When InAg$_{2}$Au$_{3}$ (P-6m2) is calculated with hybrid DFT (HSE06), the formation energy is 0.01 eV atom⁻¹.

We ran DFT (PBEsol) on Mg3BN3 (P4/mmm) and found that its formation energy is -0.91 eV atom⁻¹.

We ran SCAN on chalcopyrite AlAgSe$_{2}$ (remark: doubtful: it includes the strain energy of another functional's geometry) and found that its formation energy is -0.70 eV atom⁻¹.

When SnNiZr$_{2}$ (P2$_{1}$/m) is calculated with hybrid DFT (HSE06), the formation energy is -0.48 eV atom⁻¹.

When SnHgNa$_{2}$Cl$_{6}$ (R3) is calculated with hybrid DFT (HSE06), the formation energy is -1.28 eV atom⁻¹.

We ran DFT (PBEsol) on Ga$_{3}$Ir$_{2}$Ti$_{3}$ (P-62m) and found that its formation energy is -0.67 eV atom⁻¹.

We ran DFT (r2SCAN) on CGe$_{3}$Si$_{8}$ (P3m1) and found that its formation energy is 0.18 eV atom⁻¹.

When In2PbBr6 (R3) is calculated with vdW-DF2, the formation energy is -1.03 eV atom⁻¹.